Calculations on a silicon substitutional on tin in A15 SnNb3 (1 in 8) with LDA yield a density of states within about 0.4 eV of the Fermi level of 1.132 states/eV per atom. With r2SCAN, we obtain for Ni2AlP [P21/c] a density of states within about 0.4 eV of the Fermi level of 0.297 states/eV per atom. Calculations on AuTa2 [I4/mcm, #140] with v2-sregTM yield a density of states within about 0.4 eV of the Fermi level of 0.808 states/eV per atom. Calculations on a neutral vacant niobium site (site 1 of 3) in Nb7SrO9 [P4/mmm, #123] (34-atom cell) with MS1 yield a density of states within about 0.4 eV of the Fermi level of 0.199 states/eV per atom. Calculations on Ni4Pt4Mg [I4/mmm, #139] with HSE06 yield a density of states within about 0.4 eV of the Fermi level of 0.347 states/eV per atom, a spin polarisation near the Fermi level of -35.45 % and a largest spin moment on one atom of 1.120 μB. Calculations on neutral boron in an interstitial position in Cu10ZrSc [Pmmm, #47] (24-atom cell) with PBEsol yield a density of states within about 0.4 eV of the Fermi level of 0.550 states/eV per atom. With PBEsol, we obtain for NbHfSc2Ge2 [P-4m2, #115] a density of states within about 0.4 eV of the Fermi level of 0.750 states/eV per atom. Calculations on La6GeBi2Te3 [C2/m, #12] with rev-vdW-DF2 yield a density of states within about 0.4 eV of the Fermi level of 0.353 states/eV per atom.